Task: estimate the DFT-PBEsol result for Cr on Ga's site in ZnInGaO4 (R3m) (ordered model, charge +1, 2 unpaired electrons).
Answer: Cr–O interatomic distance (3 closest O neighbours) 1.80 Å, k_stretch(Cr–O) for the 3 nearest O atoms 14.6 eV/Å², separation between chromium and its 4th closest neighboring oxygen atom 1.93 Å, Cr–O stretching force constant for the 4th nearest O atom 3.6 eV/Å², separation between chromium and its 5th closest neighboring oxygen atom 1.97 Å and Cr–O stretching force constant for the 5th nearest O atom 3.3 eV/Å²